{"formula": "the reaction Ni(dmap)2* → Ni(CH3N(CH3)CH2C(CH3)O)(dmap)* + H* on Al/Ni-terminated NiAl(110) precovered with 4.9 Al(CH3) per nm²", "case": "1.64 nm² cell, dmap: 1-dimethylamino-2-propoxide", "xc": "RPBE//rev-vdW-DF2", "remark": "close to its periodic image, so may depend on the cell's size; the barrier may be too high, as the path starts above the reactants' lowest state; the top lies below the separated reactants or products", "activation energy of the reverse reaction from the separately adsorbed products [eV]": -1.08}
{"formula": "α-cristobalite SiO₂(101) slab with single (Q3) silanols at a coverage of 4.9 nm⁻²", "case": "C atom (in C12H14O3Y; bonded to 3 C and Y; C-C 1.41 to 1.49 Å, C-Y 2.71 Å) of the adsorbed product of the step O-Y(MeCp)2* + O3 → O-Y(MeCp)(MeCpO3)* (earlier: Y(MeCp)3 binds at O-H and loses MeCp as MeCpH), coverage 0.61 per nm²", "xc": "HSE06 ΔSCF on r2SCAN+rVV10 geometries", "remark": "its lab check passed, but had no case like this; the product may have lower forms", "binding energy Eb of the carbon 1s level with respect to the vacuum level of the surface without adsorbates (calibrated to one measured line) [eV]": 290.60}
{"formula": "Al₇BN₈", "sg": "Cm, monoclinic", "case": "Cd_B center, an ordered alloy", "xc": "DD-RSH-CAM", "shortest Cd–N bond length, q = +1 [Å]": 2.12, "off-center displacement of Cd (charge state +1) [Å]": 0.20, "shortest Cd–N bond length, q = 0 [Å]": 2.17, "off-center displacement of Cd (charge state 0) [Å]": 0.19, "shortest Cd–N bond length, q = -1 [Å]": 2.19, "off-center displacement of Cd (charge state -1) [Å]": 0.08}
{"formula": "NbB2", "sg": "P6/mmm", "case": "interstitial Os", "xc": "PBEsol on r2SCAN geometries", "remark": "not checked against measurements; it pushes an atom of B off its site", "heat of solution of Os from bulk osmium [eV]": 7.76}
{"formula": "clean RuAl(110)", "case": "C atom (bonded to 2 H and C, and to Ru of the surface) of intact adsorbed (2,4-dimethylpentadienyl)(ethylcyclopentadienyl)ruthenium, coverage 1.00 per nm²", "xc": "r2SCAN on r2SCAN+rVV10 geometries", "remark": "partly dissociated, with a bond stretched by over 18%", "ground-state partial charge on C from Bader analysis [e]": -0.32, "Q_Bader of C (final state, incl. core-hole charge) [e]": -1.29, "ΔN_Bader of the adsorbate (core-hole state minus ground state, overestimates charge transfer)": 0.82}
{"formula": "bixbyite Y₂O₃", "case": "Hᵢ–N_O center, charge +1, spin 1/2, about C1 symmetry, nucleus: N with 1 H at 1.04 Å and 4 Y at 2.40 to 2.60 Å, part of the defect and with the most spin", "xc": "DD-PBE0 on HSE06 geometries", "remark": "this charge is never the stable one; the sign means little, as η is near 1", "CQ(¹⁴N) [MHz]": 4.99}
{"formula": "B on Ge's site with added H near the interface of GeO2 on Ge(001)", "case": "3.6 Å into the Ge from interface 1", "xc": "DFT-HSE06", "remark": "one site in one model; not checked against measurements", "binding energy with respect to atomic H (positive = exothermic binding), q = -1 → -1 [eV]": 1.52, "H binding energy with respect to the isolated atom, Fermi energy at the valence-band edge of Ge (positive if binding is favourable) [eV]": 2.01, "binding energy referenced to a single H atom in vacuum (Fermi level midway between the Ge VBM and CBM, positive for exothermic binding) [eV]": 1.68, "binding energy Eb with respect to a free H atom (EF at the Ge CBM, Eb > 0 if bound) [eV]": 1.55}
{"formula": "Al₂O₃/In₀.₅Ga₀.₅As(001) stack (As-terminated substrate)", "case": "Al atom (bonded to 1 F at 1.74 Å, 4 O at 1.91 to 2.19 Å and 1 As at 2.66 Å; bonded to the added F; 1.2 Å into the amorphous Al2O3 from the interface) at an As dangling bond (backed by one Al, one Ga and one In) with added F (charge -1; spin moment 1 μB; 0.3 Å into the In0.5Ga0.5As from the interface) in a stack", "xc": "HSE06 ΔSCF", "remark": "atoms' shifts narrowly missed their lab check; one small model of the interface; the alloy is an ordered stand-in; the mean of any spin-split line; the passivant doesn't stay bonded at the defect; the defect has rebonded away from its first site; the frozen core made Al's shifts 12% off in test molecules", "Al 2p chemical shift relative to the same atom in the absence of the defect [eV]": -0.70}
{"formula": "gas-phase reaction OsO → Os + O", "xc": "CCSD(T)//PBE0-D3(BJ)", "remark": "not checked against measurements; spin-orbit coupling is treated only roughly; a ground state's spin is unsure; the program warned about an electronic state", "bond dissociation enthalpy at 298 K [kJ mol⁻¹]": 478.8}
{"formula": "bare Pt(111)", "case": "reaction Ni(CO)4 → Ni(CO)3* + CO* (dissociative adsorption), 1.07 nm² cell", "xc": "r2SCAN+rVV10", "remark": "not checked against measurements; its electronic state is in doubt", "adsorption energy before reaction, E(adsorbed) − E(separated) [eV]": -3.39, "E_rxn (product vs. separated reactants) [eV]": -3.67, "reaction energy for the lowest-energy site found, from separated reactants to product [eV]": -3.77}
{"formula": "clean RuO₂(110) surface", "case": "ordered monolayer of the sulfonic acid C12H26O3S (R-SO3H → RSO3* + H*, R = dodecyl, H* on a surface anion), 3.4 molecules per nm², 2 per cell", "xc": "rev-vdW-DF2", "remark": "this kind of calculation missed its lab check; r2SCAN+rVV10's magnetism here may be an artefact; without spin, though the layer may be magnetic", "adlayer thickness from the outermost atom of the uncoated surface to that of the adsorbates, disregarding hydrogen [Å]": 11.2}
{"formula": "an extra Pb atom in hydrogenated amorphous silicon nitride (SiN:H) with 20% H", "case": "charge +3, Fermi level at mid-gap, mean over cells' lowest sites", "xc": "DD-PBE0 on r2SCAN geometries", "remark": "not checked against measurements; the glass is a bond-switching model; charge or spin leaves the guest in some cells; the guest binds to a flaw of the glass in some cells; this method may prefer other sites", "solution energy relative to a free lead atom [eV]": 1.91}
{"formula": "the reaction NiCpN* → Ni(Cp)* + N* on Al-terminated Ni2Al3(10-11)", "xc": "rev-vdW-DF2", "stretched Ni-N bond length in the TS geometry (bond breaking) [Å]": 2.07, "modulus of the imaginary harmonic frequency of the transition structure on a rigid slab [cm⁻¹]": 99, "net Bader charge of the adsorbate at the transition state [e]": -3.24, "E_ZPE(TS) − E_ZPE(IS) [eV]": -0.01}
{"formula": "Sn_i in Si-rich a-SiN:H with 13 at.% H", "case": "charge 0, mean over cells' lowest sites", "xc": "DFT-r2SCAN", "remark": "the glass is a bond-switching model", "net magnetic moment (spin) [μ_B]": 0.0}
{"formula": "Si₃N₄ on polar GaN surfaces", "case": "Si atom (bonded to 4 N at 1.77 to 1.91 Å; 3.5 Å from the defect's centre; 1.4 Å into the amorphous Si3N4 from the interface at the N face (000-1) of GaN) at interstitial H (charge +1; 0.2 Å into the amorphous Si3N4 from the interface at the N face (000-1) of GaN) in a stack", "xc": "r2SCAN ΔSCF on HSE06 geometries", "remark": "atoms' shifts narrowly missed their lab check; one small model of the interface; the frozen core made Si's shifts 12% too large in test molecules", "Si 2p chemical shift relative to the same atom in the absence of the defect [eV]": 0.30}
{"formula": "layered hexagonal (held flat) GaN with Ca on 4.17% of the cation sites and Ge on 4.17% of the cation sites", "case": "stress-free, one quasi-random Ga44Ca2Ge2N48 cell", "xc": "r2SCAN+rVV10", "effective coordination number (ECN) of Ga": 3.6, "mean Ga bond length [Å]": 1.947, "effective coordination number (ECN) of Ca": 4.6, "mean Ca bond length [Å]": 2.238, "effective coordination number (ECN) of Ge": 4.3, "mean Ge bond length [Å]": 1.939}
{"formula": "gaseous Fe(CO)(NO)2", "case": "name: carbonyldinitrosyliron", "xc": "binary-encounter-Bethe (BEB) theory on G0W0 levels//ωB97X-D3(BJ)", "remark": "not checked against measurements; spin-contaminated", "peak total electron-impact ionisation cross-section [Å²]": 13.3, "electron energy E_max at peak ionization cross section [eV]": 98}
{"formula": "non-crystalline In–Ga–Zn oxide with [In]:[Ga]:[Zn] = 1:2:1", "case": "O atom (bonded to 1 Ga and 3 Zn at 1.91 to 2.08 Å), defect-free, quenched sample 5", "xc": "DFT-r2SCAN", "remark": "such values missed their lab check; a learned potential made the glass", "¹⁷O quadrupole coupling constant (C_Q) [MHz]": 1.34, "EFG tensor asymmetry": 0.78}
{"formula": "amorphous In-Zn oxide (In:Zn = 1:3)", "case": "O atom (bonded to 4 Zn at 1.89 to 2.03 Å), defect-free, quenched sample 5", "xc": "DFT-r2SCAN", "remark": "such values missed their lab check; a learned potential made the glass", "¹⁷O quadrupole coupling constant (C_Q) [MHz]": 2.30, "EFG tensor asymmetry": 0.42}
{"formula": "Rh", "sg": "Fm3̄m, cubic", "case": "step running along the [11̄2] direction on the (110) facet, unreconstructed, one layer high, from the vicinal (11 9 -1) surface with terraces 10.9 Å wide", "xc": "DFT-PBEsol", "remark": "rough, as it depends on the slab's thickness; such dipoles came out smaller than the few measured ones", "electric dipole moment of one repeat length of step (positive for work function change ΔΦ < 0) [D]": -0.009}
{"formula": "MoO₂Cl₂ adsorbed on the clean Nb(110) surface", "case": "coverage 0.81 per nm², intact", "xc": "rev-vdW-DF2", "remark": "the same calculation in r2SCAN+rVV10 missed its lab check; partly dissociated, with a bond stretched by over 18%", "adsorption energy, negative when adsorption is favourable [eV]": -6.73}
{"formula": "aqueous-phase Si–Si bond scission by water (aided by H₃PO₄) in the SiH₂F-SiH₃ cluster model of Si", "case": "3 further explicit waters, etchant at 1 mol/L, an alternative to the lowest path found, associative path", "xc": "ωB97M-V/SMD//B3LYP-D4", "remark": "this method missed its lab check", "Gibbs free energy of activation ΔG‡ at 25 °C for the greatest climb from the reactants or any previously reached minimum [kJ mol⁻¹]": 106.9}
{"formula": "bare Mo(110) surface", "case": "band of the umbrella of CH3 bonded to Si (one mode per cell) at the reacting site after the step SiMe3(NMe2) → SiMe3* + NMe2*, 1.1 nm² cell", "xc": "rev-vdW-DF2", "remark": "such values missed their lab check in r2SCAN+rVV10; the product may have lower forms", "vibrational frequency in the harmonic approximation [cm⁻¹]": 1200}
{"formula": "the aqueous conversion of [Zn(C3H4N2)3(H2O)3]²⁺ (octahedral, singlet, ligand bound by 3 ring N, protonated at ring N ×3) to [Zn(C3H4N2)3(H2O)]²⁺ (tetrahedral, singlet, ligand bound by 3 ring N, protonated at ring N ×3)", "case": "balanced by liquid water; ligand, in any protonation state: imidazole", "xc": "ωB97M-V/SMD//B3LYP-D4 with no outer waters", "remark": "not checked against measurements", "standard Gibbs energy change at 25 °C [kJ mol⁻¹]": -15.8}